Ag5CrBr8 (Cmmm)
functional: r2SCAN+U+rVV10
site moments (Cr): 2.96 μB